Calculated properties

KFe₄O₈ (I4/m)
functional: r2SCAN
calculated band gap: 0.00 eV

LiGeSe (P3̄m1)
functional: r²SCAN+rVV10
shear modulus: 18 GPa
Young's modulus: 46 GPa

HgCdSi₂P₄ (I4̄)
functional: r²SCAN+rVV10
net magnetic moment: 0.00 μB per atom

SrCaSc₂O₅ (C2/m)
functional: r2SCAN
formation energy: -3.51 eV per atom

In₂CrO₃ (P3̄)
functional: r²SCAN+U
formation energy: -1.64 eV per atom

MnRuSb2 (P-3m1)
functional: r²SCAN+rVV10
calculated band gap: 0.00 eV

olivine manganese(II) orthogermanate
functional: r2SCAN
net magnetic moment: 0.00 μB per atom

Ba₂Sb₂Te₃ (R3̄m)
functional: rev-vdW-DF2
volume: 43.1 Å³ per atom

CoAlO₃ (R3c), spin polarization neglected
functional: r²SCAN+U
shear modulus: 167 GPa
Young's modulus: 414 GPa

Sc₃InSe₆ (P2/c)
functional: r²SCAN+rVV10
density: 4.93 g/cm³
energy above competing phases: 12 meV/atom
cohesive energy: 4.79 eV/atom

Ge₂TcO₆ (Pnnm)
functional: HSE06
volume: 9.8 Å³ per atom

copper zirconate (P1̄)
functional: r2SCAN
largest atomic moment: 0.66 μB
magnetisation: 0.00 T
lead of parallel spins over the best other order: -12 meV per magnetic atom

KLiLa₅MoTc₄O₁₈ (P2₁)
functional: HSE06
net magnetic moment: 0.00 μB per atom

MgCoCu (P4̄m2)
functional: r2SCAN
largest atomic moment: 1.79 μB
magnetisation: 0.44 T
size of the spin polarisation at Fermi level: 45 %
lead of parallel spins over the best other order: 12 meV per magnetic atom

MgMn2N2 (C2/m), (100) surface
functional: r2SCAN
work function: 3.98 eV

Fe2(S2)(SO4)2·22H2O (P-1)
functional: r²SCAN+rVV10
bulk modulus: 19 GPa